When Pnma PtGe(011)/Cmcm Ta<sub>3</sub>N<sub>5</sub>(001) is calculated with r²SCAN+rVV10 with HSE06 band edges (remark: this method failed a lab check: a barrier's change between two metals on one substrate), the Schottky barrier height for electrons is 0.33 eV and the Schottky barrier height for holes is 1.91 eV.
We ran r²SCAN+rVV10 with HSE06 band edges on Ca(111)/β-gallia-type Ga<sub>2</sub>O<sub>3</sub>(100) and found that its Schottky barrier height for electrons is -0.34 eV.
When amorphous Si0.6La0.4O1.8 on 4H-SiC is calculated with r²SCAN with hybrid band edges (remark: a learned potential made the glass; this method failed a lab check: barrier for electrons), the electron barrier height is 2.244 eV.
We ran r²SCAN+rVV10 with HSE06 band edges on P63/mmc Ti3AlC2(0001) on I41/amd HfSiO4(101) (remark: this method failed a lab check: a barrier's change between two metals on one substrate) and found that its Schottky barrier height for electrons is 2.27 eV and its Schottky barrier height for holes is 5.02 eV.
When Pm-3m CuAu<sub>3</sub>(110)/Fm-3m SrF<sub>2</sub>(110) is calculated with r²SCAN+rVV10 with HSE06 band edges (remark: this method failed a lab check: a barrier's change between two metals on one substrate), the Schottky barrier height for electrons is 3.22 eV and the Schottky barrier height for holes is 5.85 eV.
We ran r²SCAN+rVV10 with HSE06 band edges on P6/mmm YSi2(11-20) on I41/amd LuVO4(100) (remark: this method failed a lab check: a barrier's change between two metals on one substrate) and found that its Schottky barrier height for electrons is 0.44 eV and its Schottky barrier height for holes is 3.98 eV.
We ran r²SCAN with HSE06 band edges on the interface between TiSi<sub>2</sub> and Si(111), with interfacial Mo (remark: this method failed its lab check) and found that its Schottky barrier height for electrons is 0.45 eV and its Schottky barrier height for holes is 0.67 eV.
When Pnma Cr<sub>3</sub>C(010)/P4mm BaTiO<sub>3</sub>(110) is calculated with r²SCAN+rVV10 with HSE06 band edges (remark: this method failed a lab check: a barrier's change between two metals on one substrate), the Schottky barrier height for electrons is 0.08 eV and the Schottky barrier height for holes is 3.20 eV.
We ran r²SCAN with HSE06 band edges on ScCu on GaN(10-10) (remark: this method failed its lab check) and found that its Schottky barrier height for electrons is 0.82 eV and its Schottky barrier height for holes is 2.33 eV.
We ran r²SCAN+rVV10 with HSE06 band edges on Pm-3n V3Sn(110) on P4mm BaTiO3(110) (remark: this method failed a lab check: a barrier's change between two metals on one substrate) and found that its Schottky barrier height for electrons is 0.04 eV and its Schottky barrier height for holes is 3.24 eV.
We ran r²SCAN+rVV10 with HSE06 band edges on Fm-3m VH<sub>2</sub>(111)/P-3m1 HfS<sub>2</sub>(0001) (remark: this method failed a lab check: a barrier's change between two metals on one substrate) and found that its Schottky barrier height for electrons is 0.22 eV and its Schottky barrier height for holes is 1.62 eV.
We ran r²SCAN+rVV10 with HSE06 band edges on Im-3m Ta(110)/F-43m BAs(110) (remark: this method failed a lab check: a barrier's change between two metals on one substrate) and found that its Schottky barrier height for electrons is 0.98 eV and its Schottky barrier height for holes is 0.78 eV.
When Pm-3m ScRh<sub>3</sub>(111)/C2/c CaGa<sub>4</sub>O<sub>7</sub>(100) is calculated with r²SCAN+rVV10 with HSE06 band edges (remark: this method failed a lab check: a barrier's change between two metals on one substrate), the Schottky barrier height for electrons is 0.61 eV and the Schottky barrier height for holes is 3.88 eV.
We ran r²SCAN with HSE06 band edges on the interface between Sc and AlN(0001) (remark: this method failed its lab check) and found that its Schottky barrier height for electrons is 3.51 eV and its Schottky barrier height for holes is 2.10 eV.
When Fd-3m ZrW<sub>2</sub>(110)/R-3 ZnSnF<sub>6</sub>(01-12) is calculated with r²SCAN+rVV10 with HSE06 band edges (remark: this method failed a lab check: a barrier's change between two metals on one substrate), the Schottky barrier height for electrons is 0.71 eV and the Schottky barrier height for holes is 5.61 eV.
We ran r²SCAN with HSE06 band edges on Au on AlN(10-10) (remark: this method failed its lab check) and found that its Schottky barrier height for electrons is 3.11 eV and its Schottky barrier height for holes is 2.50 eV.
We ran r²SCAN with HSE06 band edges on the interface between ScGa and CdTe(001) (remark: this method failed its lab check) and found that its Schottky barrier height for electrons is 0.63 eV and its Schottky barrier height for holes is 0.61 eV.
When the interface between Fe<sub>3</sub>Ge and ZnO(10-10) is calculated with r²SCAN with HSE06 band edges (remark: this method failed its lab check), the Schottky barrier height for electrons is -0.12 eV and the Schottky barrier height for holes is 2.62 eV.
We ran r²SCAN with HSE06 band edges on IrSi on CdS(000-1) (remark: this method failed a lab check: a barrier's change between two contacts on one III–V crystal; this method failed a lab check: a barrier's change between two nitrides or other such compounds on Si or Ge) and found that its Schottky barrier height for electrons is 0.33 eV and its Schottky barrier height for holes is 1.83 eV.
We ran r²SCAN+rVV10 with HSE06 band edges on Cu(001)/YF<sub>3</sub>(001) and found that its Schottky barrier height for electrons is 4.09 eV.
When CuPd(110) on SrHfO3(001) (orthorhombic perovskite structure) is calculated with r²SCAN+rVV10 with HSE06 band edges, the Schottky barrier height for electrons is 2.53 eV.
When Cmcm HfGe<sub>2</sub>(010)/P2<sub>1</sub>/c Sr<sub>2</sub>B<sub>2</sub>O<sub>5</sub>(001) is calculated with r²SCAN+rVV10 with HSE06 band edges (remark: this method failed a lab check: a barrier's change between two metals on one substrate), the Schottky barrier height for electrons is 1.14 eV and the Schottky barrier height for holes is 5.03 eV.
When V3Si on CdSe(000-1) is calculated with r²SCAN with HSE06 band edges (remark: this method failed a lab check: a barrier's change between two contacts on one III–V crystal; this method failed a lab check: a barrier's change between two nitrides or other such compounds on Si or Ge), the Schottky barrier height for electrons is 0.02 eV and the Schottky barrier height for holes is 1.40 eV.
We ran r²SCAN+rVV10 with HSE06 band edges on Ca(111) on HfO2(101) (tetragonal zirconia structure) and found that its Schottky barrier height for electrons is 1.22 eV.